Computed values

PBEsol predicts that Na3LiCl3Br [P4/mmm] (remark: doubtful: the cell and its end members may not have kept one structure) has a ΔH_mix relative to Li4Cl3Br (Pm-3m) and Na4Cl3Br (Pm-3m) of 21.92 meV per atom.